Calculated properties

- bare Ru(0001), RuO4 adsorbed on a full inhibitor layer of 1,3-dimethylimidazol-2-ylidene (bound by IMe → C5H7N2* + ½ H2; 3.8 per nm²), 1.57 nm² cell: transition-state theory on optB88-vdW//r2SCAN+rVV10 (remark: not checked against measurements; the adsorbed precursor is ionized, so this holds only at about one per cell; with estimated vibrations) Arrhenius activation energy of molecular desorption (250 °C) 1.98 eV, log10 of the rate constant of molecular desorption in s⁻¹ (150 °C) -8.2, log10 of the rate constant of molecular desorption in s⁻¹ (250 °C) -3.7, log10 of the rate constant of molecular desorption in s⁻¹ (350 °C) -0.7
- B at the Σ7 (321)[-111] symmetric tilt grain boundary in bcc Mo, one solute atom per 0.93 nm²: GGA-PBEsol (remark: the same calculation in r2SCAN missed its lab check) segregation energy from an interstitial site in bulk Mo (negative if bound) (most stable site) -2.86 eV
- pristine (001) facet of C54-type TiSi2, reacted TaCl5 (split into Cl4Ta (on Si and Ti) and Cl (on Ti)), adsorbed at a surface density of 0.64 × 10¹⁴ per cm²: r2SCAN on r2SCAN+rVV10 geometries (remark: the thin slab distorts; the surface is metastable, as it has a lower form; other products may be lower) work function with the adsorbate 4.45 eV
- SnO2(110) (rutile, clean surface), O atom (in ClMoO2; bonded to Mo, and to Sn of the surface) of the adsorbed product of the step MoO2Cl2 → MoO2Cl* + Cl*, adsorbed at a surface density of 0.78 × 10¹⁴ per cm²: HSE06 ΔSCF on r2SCAN+rVV10 geometries (remark: its lab check passed, but had no case like this; the product may have lower forms; less sure, as electrons probably drifted into a level that the hole pulls down) core-level O 1s binding energy (from the vacuum level of the adsorbate-free surface, calibrated to one measured line) 537.31 eV, core-level O 1s binding-energy shift (relative to the substrate's own line) 0.30 eV
- H-loss channel forming Ga(OH)2⁻ in DEA to gaseous GaH(OH)2: PBE0-D3(BJ)//ωB97X-D3(BJ) (remark: not checked against measurements) thermochemical threshold energy at 0 K 1.28 eV
- C at the Σ5 (210)[001] symmetric tilt grain boundary in fcc Ir, one solute atom per 0.83 nm²: RPBE (remark: the same calculation in r2SCAN missed its lab check) segregation energy from an interstitial site in bulk Ir (negative if bound) (most stable site) -1.52 eV
- amorphous gallium-zinc oxide (1:1 Ga:Zn), O atom (bonded to 4 Zn; 2.89 Å from the defect) at an O vacancy (charge +2; the missing O was bonded to 1 Ga and 3 Zn; nearest metals Ga at 2.5 Å, Zn at 2.6 Å, Zn at 2.7 Å, Zn at 2.8 Å and Ga at 3.6 Å): LAK on r2SCAN geometries (remark: such values missed their lab check; a learned potential made the glass; includes a lasting rearrangement of the glass) quadrupole coupling C_Q of ¹⁷O 2.58 MHz
- InGaZnO4 (amorphous, low density, 5.53 g/cm³), O atom (bonded to 1 Ga and 2 Zn; to 1 Ga and 3 Zn without the defect; 2.96 Å from the defect) at interstitial H (charge -1; as a hydroxyl; nearest metals Ga at 2.3 Å, Zn at 2.4 Å, Zn at 2.7 Å, Ga at 2.8 Å and In at 2.9 Å): LAK on r2SCAN geometries (remark: such values missed their lab check; a learned potential made the glass; metals trap two of the electrons, and in HSE06 such forms are almost never as stable as charge +1) quadrupole coupling C_Q of ¹⁷O 4.26 MHz
- Cl-loss channel forming Sc(SiH3)Cl⁻ in DEA to gaseous Sc(SiH3)Cl2: ωB97M-V//ωB97X-D3(BJ) (remark: not checked against measurements; spin-contaminated) thermochemical threshold energy at 0 K 3.65 eV
- hydrolysis of the Si-Si bond in Si(SiH3)2F-SiH3 (a cluster model of silicon) in aqueous solution, associative pathway in pure water, 3 extra explicit H2O: LC-ωPBE-D3(BJ)/SMD//B3LYP-D4 (remark: this method missed its lab check; the change with temperature is unreliable) log10 of the Eyring rate per bond in s⁻¹ (80 °C, in pure water) -5.2, log10 of the Eyring rate per bond in s⁻¹ (160 °C, in pure water) -3.3
- amorphous Al2O3 film surface with an areal OH density of 7.2/nm², full inhibitor layer of bis(dimethylamino)dimethylsilane (bound by SiMe2(NMe2)2 + H* → SiC4H12N* + C2H7N), in-plane cell area 1.11 nm², areal density of 1.8 molecules/nm²: HSE06-D3(BJ)//r2SCAN+rVV10 (remark: r2SCAN+rVV10 missed its lab check on layers' densities and losses; one patch of a glass that a learned potential made; the full layer is bonded otherwise than a lone molecule; the slab has a lower form) mean reaction energy per molecule -1.39 eV, reaction energy of putting back the most weakly held molecule -1.39 eV
- cubic AlSb in F-43m, Sb-site Si at the (111) ISF, charge state -1: r2SCAN (VASP) (remark: not checked against measurements; uncertain by about 0.005 eV from the potential step across the fault) segregation energy (on the site nearest the fault plane, negative if bound, from the side of the polar fault on which the guest's energy is lower) 0.040 eV, segregation energy (on the lowest site near the fault, negative if bound, from the side of the polar fault on which the guest's energy is lower) 0.012 eV